compound & system & functional & remark & defect formation energy at the valence band maximum (q = 0) [eV] & defect formation energy at the valence band maximum (q = -1) [eV] & defect formation energy at the valence band maximum (q = -2) [eV] & E$_{form}$ (E$_F$ at midgap) [eV] \\
\hline
2H-tungsten disulfide & Ge-for-S substitution (GeS), optimal growth conditions for doping, Ge at 0 eV and S at -1.37 eV on a chemical-potential scale where the pure elements are 0 & r2SCAN+rVV10 with HSE06 band edges & not checked against measurements & 2.73 & 2.77 & 3.81 & 1.98 \\